monoclinic ordered Hf$_{0.5}$Zr$_{0.5}$O$_2$ (Pc, monoclinic), $\mathrm{Al_{Zr}}$ center, polar orthorhombic phase, Hf and Zr in alternate (001) planes, charge +1, spin 1, about C1 symmetry, nucleus: Zr with 7 O at 2.00 to 2.51 Å, 2.51 Å from the atom with the most spin | PBEsol on HSE06 geometries (remark: a lower, rearranged state exists; the isotropic part lacks core polarization) | axial hyperfine parameter b of ⁹¹Zr (defined by A∥ = a + 2b): -0.12 MHz
monoclinic zirconia, $\mathrm{V_{O}}$-$\mathrm{F_{O}}$ complex, charge 0, spin 1/2, on the O site with 4 Zr at a mean 2.21 Å and the O site with 3 Zr at a mean 2.09 Å, about C1 symmetry, nucleus: Zr with 6 O at 2.04 to 2.31 Å, 3.33 Å from the atom with the most spin | HSE06 (remark: hardly checked against measurements for such a metal; the orbital term is left out, and may be large; the isotropic part lacks core polarization) | axial hyperfine parameter b of ⁹¹Zr (defined by A∥ = a + 2b): 3.00 MHz